With LAK on r²SCAN geometries, we obtain for an O atom (bonded to 3 In and 1 Zn at 1.96 to 2.27 Å) in amorphous InGaZnO4 of low density (4.75 g/cm³) (defect-free, quenched sample 8) (remark: such values missed their lab check; a learned potential made the glass) a ¹⁷O QCC (C_Q) of 2.33 MHz.
Calculations on an inhibitor layer of butanethiol (bound by BuSH + F* → C4H9S* + HF) on amorphous HfO2 with 6.7 F per nm² (1.19 nm² cell) with rev-vdW-DF2//r²SCAN+rVV10 (remark: r2SCAN+rVV10 missed its lab check on layers' densities and losses; one patch of a glass that a learned potential made; sensitive to the site; the full layer is unfavourable at 200 °C and 100 Pa; the slab has a lower form; this layer may not form) yield an incremental reaction energy per molecule from 3.3 to 4.2 molecules per nm² of 0.66 eV and an incremental reaction energy per molecule from 4.2 to 5 molecules per nm² of 1.22 eV.
Calculations on a free-standing wire, 1.21 nm across and running along [2-1-10], of Ru (ruthenium) in No. 194 (23 atoms per repeat, 300 K, current along the wire) with RPBE on rescaled r²SCAN geometries (remark: not checked against measurements; functionals differ widely on its moments; its moments gain little, and may vanish with more k-points) yield a conductance in the ballistic limit of 21.0 G₀, an area-normalized ballistic conductance of 1.39 ×10¹⁵ S/m², a per-area ballistic conductance ratio (G/A)/(G/A)_bulk of 0.966 and a (σ/τ)/(σ/τ)_bulk at equal constant τ of 0.584.
Calculations on the etch step (*Si)3SiCl + Cl2(g) → (*Si)2SiCl2 + *SiCl (Cl2 breaking the Si-Si back bond) on Si(111) capped by a monolayer of H, one on each topmost Si (1.15 nm² cell) with rev-vdW-DF2//r²SCAN+rVV10 (remark: not checked against measurements; a ligand bridges two atoms, which the equation doesn't show; other bonds change too) yield an energy of the product relative to the separated reactants of -0.25 eV.
With HSE06-D3(BJ)//r²SCAN+rVV10, we obtain for the reaction O-HfI3* + H → O-HfI2* + HI (ligand's removal by a hydrogen atom; following O-H* + HfI4 → O-HfI3* + HI; the grafted Hf is bonded to one O and one OH of the surface) on OH-terminated α-cristobalite SiO2(101), 4.9 single SiOH/nm² (1.63 nm² cell) (remark: not checked against measurements) a precursor-state adsorption energy before reaction (negative = bound) of 0.01 eV, an energy of reaction between isolated reactants and isolated products of 0.63 eV, a reaction energy excluding product desorption (separated reactants to adsorbed products) of -0.21 eV and a desorption energy E_des (gaseous product) of 0.85 eV.
Calculations on the reaction O-H* + InMe3 → O-InMe2* + CH4 (InMe3 = trimethylindium) on a-Al2O3 with an OH site density of 7.2 sites/nm² (1.11 nm² cell) with rev-vdW-DF2//r²SCAN+rVV10 (remark: not checked against measurements; one patch of a glass that a learned potential made; the slab has a lower form) yield a ΔE, separated reactants → adsorbed products of -2.30 eV, a ΔE, separated reactants → separated products of -2.10 eV and a desorption energy E_des of the gas-phase product of 0.21 eV.
With ωB97X-D3(BJ), we obtain for gaseous ZrF2(NH2)⁺ (singlet, cation of: amidodifluorozirconium) a zero-point energy correction of 0.805 eV, a lowest normal-mode frequency (harmonic) of 94 cm⁻¹ and a max. harmonic vib. freq. of 3585 cm⁻¹.
With DFT (r2SCAN), we obtain for 1/2[1-10](111) slip in Al3Sc (scandium trialuminide) in No. 221 (between atomic planes 2.43 Å apart, under 3% tensile strain along the plane's normal, counting the work against that constant stress) (remark: not checked against measurements) a γ_usf, relaxed parallel as well as perpendicular to the slip plane of 614 mJ/m² and a normalized displacement at the GSFE curve maximum, with sideways relaxation also allowed of 0.76.
With r²SCAN+rVV10, we obtain for the etch step (*N)2(*NH)GeF + HF(g) → (*N)2GeF2···*NH2 (HF adding across the Ge-N back bond (to *NH); Ge in place of the reacting Si atom) on β-Si3N4(0001) slab capped with 6.0 NH2/nm² and 6.0 NH/nm² (1.50 nm² cell) a Ge-F distance at the transition state (a bond that the reaction forms) of 2.42 Å, a N-H distance at the transition state (a bond that the reaction forms) of 1.06 Å and a scissile F–H bond length in the transition structure of 1.47 Å.
With r²SCAN+rVV10 with PBEsol's Born charges and ε∞, we obtain for rutile TiO2 with 1 Ti replaced by Hf in a supercell of 8 formula units ((110) film clamped to the lattice of IrO2, space group Imm2, the ideal rutile cell's axes a ≤ b, single domain at 0 K and fixed strain) (remark: this method missed its lab check; functionals give different space groups; for one orientation of the dopants; the cell is polar, so this may be a frozen ferroelectric's response; undoped rutile TiO2 comes out much too soft) a large-signal out-of-plane permittivity over ±1 MV/cm of 221, an out-of-plane induced polarization at 1 MV/cm of 19.51 μC/cm² and a dielectric energy storage density under a field of 1 MV/cm perpendicular to the film of 9.12 J/cm³.
Calculations on AuIn2 in No. 225 (r2SCAN structure) with r²SCAN + SOC yield a G/A (ballistic) across (001) of 0.640 ×10¹⁵ S/m², a G/A (ballistic) across (110) of 0.642 ×10¹⁵ S/m² and a G/A (ballistic) across (111) of 0.667 ×10¹⁵ S/m².
Calculations on phosphorus replacing molybdenum (P_Mo) in 2H-molybdenum diselenide with hybrid DFT (HSE06) (remark: a charge may not be stable; this method missed its lab check) yield a donor level (+/0) above Ev of 0.00 eV, a donor level (+/0) below Ec of 1.41 eV, an acceptor level (0/−) above Ev of 0.46 eV and an acceptor level (0/−) below Ec of 0.95 eV.